Simulation summary

crystal, symmetry, system, method, remark, result, measured
LuYCo4, F-43m, -2% uniaxial strain along [110], PET-OMat-S (machine-learned potential), -, energy relative to the unstrained structure 1.554 meV per atom; uniaxial stress (tension positive) -1.702 GPa, -
Sc2GaAlO6, R3, -, LDA, doubtful, CBM effective mass 1.31 mₑ, -
Cs2NaCoF6, R-3m, -, GGA-PBEsol, -, lattice parameter a 6.215 Å; c 30.14 Å; ρ 4.562 g/cm3; average distance from each atom to its closest neighbor 2.199 Å; min. F–1NN distance 1.929 Å; maximum distance from F to its first-shell neighbors 1.935 Å, "a = 6.24, c = 30.3 Å (12L elpasolite, Cs2NaCrF6 type)"
ordered Cd0.5Zn0.5Te, R3m, -0.75% biaxial strain in the (0001) plane, MACE-MPA-0 (machine-learned potential), without LO-TO splitting, highest Γ-point phonon frequency 159 cm⁻¹, -